Calculated properties

At the r2SCAN with HSE06 band edges level, a Re contact to Ge (110) shows an electron barrier of 0.39 eV and a hole barrier of 0.26 eV. According to r2SCAN+rVV10, Sc (0001) on Ti2N (111) has a work of separation of 3.02 J/m², a work of adhesion (at most twice the metal's surface energy) of 3.00 J/m², a contact angle of 0 degrees and a spacing of 2.20 Å. At the r2SCAN+rVV10 level, Bi(0001) on CaMoO4(001) (scheelite structure) shows a spacing of 2.79 Å. According to r2SCAN+rVV10, a film of Ge (100) (Fd-3m) on ZnSnP2 (100) (I-42d), coincidence cell 2 has a work of separation of 1.35 J/m², a shortest distance across of 2.38 Å and an interface dipole of -0.20 eV. At the DFT (r2SCAN) level, crystalline Zr3W on amorphous Al2O3 (remark: a learned potential made the glass; this method failed its lab check) shows an effective work function of 3.799 eV. According to r2SCAN+rVV10, P-4m2 InGaAs2(112) [zincblende (110)] on I4/mmm Bi2O2Se(103) has a work of separation of 0.86 J/m², a shortest distance across of 1.90 Å and an interface dipole of 0.33 eV. At the r2SCAN+rVV10 level, Au(111) on MgWO4(010) (wolframite structure) shows a spacing of 2.72 Å. At the r2SCAN+rVV10 level, Fm-3m Pd(100) on Pnma FeB(210) shows a work of separation of 4.30 J/m², a shortest distance across of 2.00 Å and a contact potential of 0.02 eV. According to DFT (r2SCAN), a ML MoS2 channel with an amorphous Hf2Ta2O9 dielectric (remark: a learned potential made the glass; this method failed its lab check) has an insulator density of 7.559 g/cm³ and an insulator's optical permittivity of 3.904. According to DFT (r2SCAN), boron replacing silicon at the interface of C54 TiSi2(111) on Si(001) (1.12×10¹⁴ cm⁻²) (remark: another sort of site lies lower; the reference site may not be converged; a lone dopant may differ; an idealized interface; this method failed its lab check) has a segregation energy (from the interior of Si) of -1.24 eV, a segregation energy (from the interior of C54-TiSi2) of -1.90 eV and a partition energy (inside C54-TiSi2 less inside Si) of 0.66 eV. According to r2SCAN+rVV10 with HSE06 band edges, a film of NaInS2 (10-14) (R-3m) on SrBi2Ta2O9 (100) (Cmc2_1) has a valence offset (film less substrate) of 1.22 eV and a conduction offset (film less substrate) of 0.29 eV. According to r2SCAN+rVV10, a film of TaTe2 (20-1) (C2/m) on NiSi2 (111) (Fm-3m) has a work of separation of 0.73 J/m², a shortest distance across of 2.63 Å and a contact potential of 0.24 eV.